Formula	System	Method	Remark	Result
reaction MoH2(cyclo[C(CH2CH2)CHCHCHCH])(EtCp)* → MoH2(EtCp)* + cyclo[C(CH2CH2)CHCHCHCH]* on Mo(110)	-	r2SCAN+rVV10//rev-vdW-DF2	the same calculation in rev-vdW-DF2 missed its lab check	forward activation barrier from the adsorbed reactant 0.30 eV
bond scission in CCHCHCHC* to give CHCHCHC* and a carbon adatom on Ru(0001) with a pre-existing nitrogen adlayer of 3.9 atoms per nm²	1.02 nm² cell	RPBE//rev-vdW-DF2	the layer rearranges into a higher form than its reference, and a lower one may exist; the search may have missed a lower arrangement of the layer	forward activation barrier from the adsorbed reactant 1.85 eV; activation energy of the reverse reaction from the separately adsorbed products 0.63 eV; transition-state destabilization relative to the clean surface, both energies referenced to the gas (positive = less stable) 1.21 eV